AuB3O6 (C2, monoclinic) / GGA-PBE / electronic DOS in a window of about ±0.2 eV centered on the Fermi energy: 0.161 states/eV per atom / isotropic shear modulus μ (Hill approximation): 28.03 GPa / Young's modulus (Voigt–Reuss–Hill average): 76.05 GPa
1T-titanium diselenide, under 4.5 GPa pressure / optB88-vdW / electronic DOS in a window of about ±0.2 eV centered on the Fermi energy: 0.283 states/eV per atom / mean Fermi speed: 3.817 10⁵ m/s
Pd4InBi (P-6m2, hexagonal) / GGA-PBEsol / electronic DOS in a window of about ±0.2 eV centered on the Fermi energy: 0.516 states/eV per atom
Fe4CoNi (Pm), +6.75% shear strain between [100] and [010] / GGA-PBEsol / electronic DOS in a window of about ±0.2 eV centered on the Fermi energy: 0.952 states/eV per atom / spin polarisation in the vicinity of the Fermi level: -33.09 % / maximum atom-resolved spin moment: 2.514 μ_B / energy difference ΔE with respect to the unstrained lattice: 12.09 meV/atom / shear stress component: 5.130 GPa
Co2Pd (I4/mcm) / DFT-LDA / electronic DOS in a window of about ±0.2 eV centered on the Fermi energy: 1.313 states/eV per atom / spin polarisation in the vicinity of the Fermi level: -75.05 % / maximum atom-resolved spin moment: 1.788 μ_B
SrPtSb (P-6m2), +1.5% biaxial strain in the (0001) plane, other dimensions held / PBE+SOC / electronic DOS in a window of about ±0.2 eV centered on the Fermi energy: 0.504 states/eV per atom / mean Fermi speed: 5.792 10⁵ m/s
Al2Ru (P-3m1, trigonal), at the lattice parameters of Al2Cu / revPBE / electronic DOS in a window of about ±0.2 eV centered on the Fermi energy: 0.641 states/eV per atom
PdSn4 (Ccce, orthorhombic), at the lattice parameters of AuSn4 / vdW-DF-C09 / electronic DOS in a window of about ±0.2 eV centered on the Fermi energy: 0.435 states/eV per atom
PdNi6 (Immm, orthorhombic) / revPBE / electronic DOS in a window of about ±0.2 eV centered on the Fermi energy: 1.591 states/eV per atom / spin polarisation in the vicinity of the Fermi level: -80.80 % / maximum atom-resolved spin moment: 0.692 μ_B
VSnS2Se2, isolated sheet, uniaxial strain of -0.75% in the sheet plane, transverse to the shortest primitive vector / GGA-PBE / electronic DOS in a window of about ±0.2 eV centered on the Fermi energy: 0.509 states/eV per atom / spin polarisation in the vicinity of the Fermi level: 61.34 % / maximum atom-resolved spin moment: 0.922 μ_B / energy difference ΔE with respect to the unstrained lattice: 0.519 meV/atom / uniaxial stress (tension positive): -0.478 N/m
Tl2SbBi (P4/mmm, tetragonal) / LAK / electronic DOS in a window of about ±0.2 eV centered on the Fermi energy: 0.385 states/eV per atom
B2 AlNi, ε_biax = +1.5% in the (111) plane / WC / electronic DOS in a window of about ±0.2 eV centered on the Fermi energy: 0.434 states/eV per atom / mean Fermi speed: 7.139 10⁵ m/s